First-principles data

Within DFT (r2SCAN), the (110) surface of Na5WO4N (space group Cmc21) (ending in half a plane of Na over N, O, half a plane of Na and NaWO) is found to have an outward shift δz of outer Na atoms with respect to mid-slab of -0.01 Å. Within DFT (r2SCAN), the (110) surface of AgInS$_2$ (silver indium sulfide) (space group #33) (top layer AgS, then AgS and InS, from the bulk band edges) is found to have an electron affinity of 5.4 eV. Within DFT (r2SCAN), a (010)-oriented LaCO surface (space group #12) (top layer LaCO, then LaCO, from the bulk band edges) is found to have an electron affinity of 1.6 eV. Within DFT (r2SCAN), the $\mathrm{Ga_{Mg}}$ defect in MgO (magnesium oxide) (space group #225) is found to have a (+1/−1) CTL above the VBM of 4.91 eV. Within DFT (r2SCAN), a (11-20)-oriented Zr$_6$FeSb$_2$ surface (space group #189) (top layer 2 Zr, then FeSb$_2$) is found to have a work function Φ of 3.5 eV. Within r²SCAN+rVV10 with HSE06 band edges, the $\mathrm{Cd_{i}}$ defect in Cd$_3$BeTe$_4$ (space group #121) (in the growth regime where the defect forms most readily) (remark: further charges may be stable) is found to have a formation energy in the +2 charge state with the Fermi level at the valence band maximum of 0.02 eV, a formation energy in the +1 charge state with the Fermi level at the valence band maximum of 1.04 eV and a formation energy in the 0 charge state with the Fermi level at the valence band maximum of 2.30 eV. a (113)-oriented Mg$_9$InBi$_2$ surface (space group #123) (top layer Mg$_9$InBi$_2$, then Mg$_9$InBi$_2$) was studied in DFT (r2SCAN), where its direction-averaged surface stress (tensile positive) equals 1.1 N/m. Within r²SCAN with HSE06 band edges, the $\mathrm{H_{i}}$ defect in AgMg$_2$GaS$_4$ (space group #121) (in the growth regime where the defect forms most readily) is found to have a formation energy in the +1 charge state with the Fermi level at the valence band maximum of -0.08 eV, a formation energy in the 0 charge state with the Fermi level at the valence band maximum of 2.44 eV and a formation energy in the -1 charge state with the Fermi level at the valence band maximum of 4.25 eV.